GaGeO₃ in P3̄1m was studied in r2SCAN, where its Ga RMS displacement per axis at 298 K equals 0.067 Å, its Ge RMS displacement per axis at 298 K equals 0.060 Å and its O RMS displacement per axis at 298 K equals 0.075 Å.
Within r2SCAN, HfVGe in P4/nmm is found to have a Hf RMS displacement per axis at 298 K of 0.060 Å, a V RMS displacement per axis at 298 K of 0.065 Å and a Ge RMS displacement per axis at 298 K of 0.063 Å.
WMoSe3S in P3m1 was studied in r2SCAN+rVV10, where its W RMS displacement per axis at 298 K equals 0.064 Å, its Mo RMS displacement per axis at 298 K equals 0.065 Å, its Se RMS displacement per axis at 298 K equals 0.072 Å and its S RMS displacement per axis at 298 K equals 0.073 Å.
Within r2SCAN+U, NaMo₂(PO₄)₃ in C2 is found to have a Na RMS displacement per axis at 298 K of 0.145 Å, a Mo RMS displacement per axis at 298 K of 0.064 Å, a P RMS displacement per axis at 298 K of 0.068 Å and an O RMS displacement per axis at 298 K of 0.108 Å.
Within r2SCAN+rVV10, Pt₂S₃ (platinum sesquisulfide) in R3̄m is found to have a Pt RMS displacement per axis at 298 K of 0.064 Å and a S RMS displacement per axis at 298 K of 0.074 Å.
Within r2SCAN, RhNbO₄ in I4₁md is found to have a Rh RMS displacement per axis at 298 K of 0.052 Å, a Nb RMS displacement per axis at 298 K of 0.066 Å and an O RMS displacement per axis at 298 K of 0.073 Å.
Sr₂Co(BO₃)₂ in C2/m was studied in r2SCAN+U, where its Sr RMS displacement per axis at 298 K equals 0.082 Å, its Co RMS displacement per axis at 298 K equals 0.077 Å, its B RMS displacement per axis at 298 K equals 0.074 Å and its O RMS displacement per axis at 298 K equals 0.089 Å.
Within r2SCAN+rVV10, CsTbCdTe₃ in Cmcm is found to have a Cs RMS displacement per axis at 298 K of 0.161 Å, a Tb RMS displacement per axis at 298 K of 0.116 Å, a Cd RMS displacement per axis at 298 K of 0.134 Å and a Te RMS displacement per axis at 298 K of 0.118 Å.
Within r2SCAN, CaLuO(BO3) in Pnma is found to have a Ca RMS displacement per axis at 298 K of 0.079 Å, a Lu RMS displacement per axis at 298 K of 0.069 Å, a B RMS displacement per axis at 298 K of 0.075 Å and an O RMS displacement per axis at 298 K of 0.088 Å.
CH₅FO₄PSc in P2₁2₁2₁ was studied in r2SCAN+rVV10, where its Sc RMS displacement per axis at 298 K equals 0.086 Å, its H RMS displacement per axis at 298 K equals 0.214 Å, its C RMS displacement per axis at 298 K equals 0.145 Å, its P RMS displacement per axis at 298 K equals 0.098 Å, its O RMS displacement per axis at 298 K equals 0.130 Å and its F RMS displacement per axis at 298 K equals 0.120 Å.
Within r2SCAN+U, Co₇O₂(AsO₆)(AsO₄) in Imma is found to have a Co RMS displacement per axis at 298 K of 0.073 Å, an As RMS displacement per axis at 298 K of 0.060 Å and an O RMS displacement per axis at 298 K of 0.077 Å.
Within r2SCAN, YAg₃P₂S₈ in C2/c is found to have an Ag RMS displacement per axis at 298 K of 0.160 Å, an Y RMS displacement per axis at 298 K of 0.114 Å, a P RMS displacement per axis at 298 K of 0.110 Å and a S RMS displacement per axis at 298 K of 0.128 Å.
Within r2SCAN, monoclinic Ta₆S is found to have a Ta RMS displacement per axis at 298 K of 0.061 Å and a S RMS displacement per axis at 298 K of 0.068 Å.
Within r2SCAN+U, CaFeF₄ in C2/c is found to have a Ca RMS displacement per axis at 298 K of 0.086 Å, a Fe RMS displacement per axis at 298 K of 0.089 Å and a F RMS displacement per axis at 298 K of 0.110 Å.
Within r2SCAN, SrGa₂P₂ in P6₃/mmc is found to have a Sr RMS displacement per axis at 298 K of 0.089 Å, a Ga RMS displacement per axis at 298 K of 0.088 Å and a P RMS displacement per axis at 298 K of 0.082 Å.
Within r2SCAN+rVV10, InTe (indium(II) telluride) in P6̄m2 is found to have an In RMS displacement per axis at 298 K of 0.149 Å and a Te RMS displacement per axis at 298 K of 0.143 Å.
CuV(PO4)2 in P21/m was studied in r2SCAN, where its Cu RMS displacement per axis at 298 K equals 0.095 Å, its V RMS displacement per axis at 298 K equals 0.070 Å, its P RMS displacement per axis at 298 K equals 0.071 Å and its O RMS displacement per axis at 298 K equals 0.089 Å.
Within r2SCAN, BiIrTe in P2₁3 is found to have a Bi RMS displacement per axis at 298 K of 0.064 Å, an Ir RMS displacement per axis at 298 K of 0.059 Å and a Te RMS displacement per axis at 298 K of 0.063 Å.
CuInSeS in Cc was studied in r2SCAN, where its Cu RMS displacement per axis at 298 K equals 0.134 Å, its In RMS displacement per axis at 298 K equals 0.108 Å, its Se RMS displacement per axis at 298 K equals 0.103 Å and its S RMS displacement per axis at 298 K equals 0.103 Å.
AgAlTeSe in Cc was studied in r2SCAN+rVV10, where its Ag RMS displacement per axis at 298 K equals 0.179 Å, its Al RMS displacement per axis at 298 K equals 0.119 Å, its Te RMS displacement per axis at 298 K equals 0.127 Å and its Se RMS displacement per axis at 298 K equals 0.127 Å.
La₃Si₆N₁₁ in P4bm was studied in r2SCAN, where its La RMS displacement per axis at 298 K equals 0.066 Å, its Si RMS displacement per axis at 298 K equals 0.054 Å and its N RMS displacement per axis at 298 K equals 0.069 Å.
Ba₂Pd(PO₄)₂ in C2/m was studied in r2SCAN, where its Ba RMS displacement per axis at 298 K equals 0.092 Å, its Pd RMS displacement per axis at 298 K equals 0.080 Å, its P RMS displacement per axis at 298 K equals 0.081 Å and its O RMS displacement per axis at 298 K equals 0.105 Å.
Cr3B7O13Cl in F-43c was studied in r2SCAN+U, where its Cr RMS displacement per axis at 298 K equals 0.095 Å, its B RMS displacement per axis at 298 K equals 0.064 Å, its O RMS displacement per axis at 298 K equals 0.063 Å and its Cl RMS displacement per axis at 298 K equals 0.148 Å.
Within r2SCAN+rVV10, Ag₂GaAlSe₄ in I4̄ is found to have an Ag RMS displacement per axis at 298 K of 0.188 Å, a Ga RMS displacement per axis at 298 K of 0.117 Å, an Al RMS displacement per axis at 298 K of 0.115 Å and a Se RMS displacement per axis at 298 K of 0.129 Å.
CaAl4Te7 in Pmn21 was studied in r2SCAN+rVV10, where its Ca RMS displacement per axis at 298 K equals 0.157 Å, its Al RMS displacement per axis at 298 K equals 0.122 Å and its Te RMS displacement per axis at 298 K equals 0.126 Å.
Na3Ca3GaP4 in P63mc was studied in r2SCAN, where its Na RMS displacement per axis at 298 K equals 0.148 Å, its Ca RMS displacement per axis at 298 K equals 0.108 Å, its Ga RMS displacement per axis at 298 K equals 0.091 Å and its P RMS displacement per axis at 298 K equals 0.099 Å.
VO(SeO₃) (vanadyl selenite) in P2₁/c was studied in r2SCAN+U, where its V RMS displacement per axis at 298 K equals 0.081 Å, its Se RMS displacement per axis at 298 K equals 0.081 Å and its O RMS displacement per axis at 298 K equals 0.106 Å.
Al2CO in Pna21 was studied in r2SCAN, where its Al RMS displacement per axis at 298 K equals 0.064 Å, its C RMS displacement per axis at 298 K equals 0.066 Å and its O RMS displacement per axis at 298 K equals 0.066 Å.
K₂Se₂O₇ in C2/c was studied in r2SCAN, where its K RMS displacement per axis at 298 K equals 0.152 Å, its Se RMS displacement per axis at 298 K equals 0.122 Å and its O RMS displacement per axis at 298 K equals 0.165 Å.
Within r2SCAN+U, Sr₂CrO₄Cl in Pbcm is found to have a Sr RMS displacement per axis at 298 K of 0.092 Å, a Cr RMS displacement per axis at 298 K of 0.076 Å, a Cl RMS displacement per axis at 298 K of 0.139 Å and an O RMS displacement per axis at 298 K of 0.098 Å.
Mg5ZnN4 in Pmmn was studied in r2SCAN, where its Mg RMS displacement per axis at 298 K equals 0.078 Å, its Zn RMS displacement per axis at 298 K equals 0.078 Å and its N RMS displacement per axis at 298 K equals 0.073 Å.
6R-PbI2 in R-3m was studied in r2SCAN+rVV10, where its Pb RMS displacement per axis at 298 K equals 0.175 Å and its I RMS displacement per axis at 298 K equals 0.177 Å.